We ran DFT (PBEsol) on Li_Al (15-fold site) in Fe₃Al₂Si₃ (space group No. 2) (substituted fraction x = 1/8) (remark: doubtful) and found that its net spin moment of the cell is 0.217 μB and its largest spin moment on one atom is 0.069 μB.

When a neutral W vacancy (next to 6 Se) in W3Se2Te4 (space group P-6m2) (36-atom cell) is calculated with DFT (PBEsol) (remark: doubtful), the net spin moment of the cell is 0.347 μB and the largest spin moment on one atom is 0.062 μB.

We ran DFT (PBEsol) on a neutral Ga vacancy (5-fold site) in Mg3Ga2O6 (space group R3m) (33-atom cell) and found that its net spin moment of the cell is 3 μB and its largest spin moment on one atom is 0.522 μB.

We ran WC on Cu_Te in α-TeO₂ (substituted fraction x = 1/16) (remark: doubtful: the moment doesn't fit the electron count, so bands are partly filled on this k-mesh) and found that its net spin moment of the cell is 0.814 μB and its largest spin moment on one atom is 0.080 μB.

We ran hybrid DFT (HSE06) on Cd_La in Ba₂LaTaO₆ (space group No. 148) (substituted fraction x = 1/4) (remark: doubtful) and found that its net spin moment of the cell is 1 μB.

When O_Cl (3-fold site) in alpha-Y₂NCl₃ (substituted fraction x = 1/12) is calculated with vdW-DF-cx (remark: doubtful: the run may have ended in a false, metastable or unconverged electronic or spin state), the net spin moment of the cell is 0.013 μB and the largest spin moment on one atom is 0.037 μB.

We ran DFT (PBEsol) on Sn substituting for In (site 2 of 2) in In3Al3B2N8 (space group Cmm2) (1 in 6) (remark: doubtful) and found that its net spin moment of the cell is 0.500 μB and its largest spin moment on one atom is 0.056 μB.

When Cr substituting for Cu (site 1 of 2) in CuPtF6 (space group P-1) (1 in 6) is calculated with hybrid DFT (HSE06), the net spin moment of the cell is 7 μB and the largest spin moment on one atom is 2.581 μB.

When Be_Si in ZrSiO₄ (space group No. 141) (25% Be substitution) is calculated with DFT (PBEsol), the net spin moment of the cell is 2 μB and the largest spin moment on one atom is 0.313 μB.

We ran DFT (r2SCAN) on Si substituting for P (6-fold site) in KP (space group P212121) (1 in 16) and found that its net spin moment of the cell is 1 μB and its largest spin moment on one atom is 0.198 μB.

When Mn substituting for Ag (site 1 of 3) in Ag6TaNbTe8 (space group P-4m2) (1 in 12) is calculated with DFT (r2SCAN), the net spin moment of the cell is 4 μB and the largest spin moment on one atom is 4.016 μB.

We ran rVV10 on neutral V_Ga (site 3 of 5) in In₃Ga₅Se₈ (space group No. 156) (64-atom supercell) (remark: doubtful: the moment doesn't fit the electron count, so bands are partly filled on this k-mesh) and found that its net spin moment of the cell is 0.519 μB and its largest spin moment on one atom is 0.045 μB.

We ran vdW-DF-cx on In_Sn in a sheet of SnPt₂Se₆ (substituted fraction x = 1/4) (remark: doubtful) and found that its net spin moment of the cell is 0.469 μB and its largest spin moment on one atom is 0.052 μB.

We ran DFT (PBEsol) on Ge_N (next to 3 Al and 1 In) in InAl₄N₅ (space group No. 82) (substituted fraction x = 1/20) and found that its net spin moment of the cell is 1 μB and its largest spin moment on one atom is 0.218 μB.

When P_C (site 1 of 2) in C (space group No. 166) (substituted fraction x = 1/64) is calculated with B1WC, the net spin moment of the cell is 1 μB and the largest spin moment on one atom is 0.093 μB.

We ran mBEEF on a neutral Ag interstitial in RbAgPtF6 (space group P312) (27-atom cell) (remark: doubtful) and found that its net spin moment of the cell is 0.415 μB and its largest spin moment on one atom is 0.064 μB.

We ran DFT (PBEsol) on neutral V_O (site 4 of 5) in KNdW₂O₈ (space group No. 12) (24-atom supercell) and found that its net spin moment of the cell is 8 μB and its largest spin moment on one atom is 3.113 μB.

We ran DFT (r2SCAN) on Cl_O in K₂SO₃ (space group No. 164) (substituted fraction x = 1/18) and found that its net spin moment of the cell is 1 μB and its largest spin moment on one atom is 0.349 μB.

When a neutral Mg-on-Ga antisite (4-fold site) in MgZnGa4O8 (space group C2/m) (28-atom cell) is calculated with DFT (PBEsol), the net spin moment of the cell is 1 μB and the largest spin moment on one atom is 0.166 μB.

When Cu substituting for Ag (4-fold site) in CaAg5F8 (space group I-4) (1 in 10) is calculated with MGGAC (remark: doubtful: the run may have ended in a false, metastable or unconverged electronic or spin state), the net spin moment of the cell is 0.003 μB and the largest spin moment on one atom is 0.008 μB.

We ran DFT (r2SCAN) on a neutral Si vacancy in LaFe2Si (space group R3m) (32-atom cell) (remark: doubtful) and found that its net spin moment of the cell is 31.25 μB.

When neutral Cuᵢ in CsRhSe₂ (space group No. 160) (28-atom supercell) is calculated with DFT (LDA) (remark: doubtful: the moment doesn't fit the electron count, so bands are partly filled on this k-mesh), the net spin moment of the cell is 0.546 μB and the largest spin moment on one atom is 0.056 μB.

We ran hybrid DFT (HSE06) on Lu_Y in pyrochlore Y₂Mo₂O₇ (substituted fraction x = 1/8) and found that its net spin moment of the cell is 16 μB and its largest spin moment on one atom is 1.329 μB.

We ran r2SCAN+D3(BJ)-ATM on P_S (site 2 of 7) in Ag₄CdGe₂S₇ (space group No. 9) (substituted fraction x = 1/14) and found that its net spin moment of the cell is 1 μB and its largest spin moment on one atom is 0.297 μB.

When In_Ti (site 3 of 3) in PbTi₃O₇ (space group No. 11) (substituted fraction x = 1/12) is calculated with DFT (r2SCAN) (remark: doubtful: the moment doesn't fit the electron count, so bands are partly filled on this k-mesh), the net spin moment of the cell is 0.756 μB and the largest spin moment on one atom is 0.112 μB.

We ran WC on Pd_Ag in Ca₂AgO₆I (space group No. 146) (substituted fraction x = 1/4) and found that its net spin moment of the cell is 1 μB and its largest spin moment on one atom is 0.692 μB.

We ran rev-vdW-DF2 on As_Se (site 2 of 4) in HfZrSn₂Se₈ (space group No. 164) (substituted fraction x = 1/24) (remark: doubtful: the moment doesn't fit the electron count, so bands are partly filled on this k-mesh) and found that its net spin moment of the cell is 0.751 μB and its largest spin moment on one atom is 0.108 μB.

When neutral V_Fe in alpha-FeSO₄ (36-atom supercell) is calculated with r2SCAN+rVV10, the net spin moment of the cell is 22 μB and the largest spin moment on one atom is 3.864 μB.

When neutral V_Rb (8-fold site) in Rb₄MnBr₆ (space group No. 167) (44-atom supercell) is calculated with DFT (r2SCAN), the net spin moment of the cell is 19 μB and the largest spin moment on one atom is 4.539 μB.

When P_N in Fe₇InN₂ (space group No. 225) (substituted fraction x = 1/8) is calculated with hybrid DFT (HSE06), the net spin moment of the cell is 76.55 μB and the largest spin moment on one atom is 3.289 μB.

When Mo_Si in orthorhombic MgSiN₂ (space group No. 33) (substituted fraction x = 1/8) is calculated with DFT (r2SCAN), the net spin moment of the cell is 2 μB and the largest spin moment on one atom is 1.539 μB.

When N_O in BaMnCO₃F₂ (space group No. 176) (substituted fraction x = 1/18) is calculated with DFT (r2SCAN), the net spin moment of the cell is 29 μB and the largest spin moment on one atom is 4.317 μB.